compound, case, method, remark, adsorption energy before reaction (negative if bound) [eV], reaction energy (from the separated reactants to the product) [eV], "reaction energy (from the separated reactants to the product, at the best site found) [eV]"
α-quartz SiO₂(0001) with a geminal silanol density of 9.7 × 10^14 OH/cm², "etch step (*O)2Si(OH)2 + HCl(g) → (*O)SiCl(OH)2 + *OH (HCl breaking the Si-O back bond), in-plane supercell area: 1.44 nm2", ωB97M-V//r2SCAN+rVV10, not checked against measurements, -0.26, 0.99, 0.36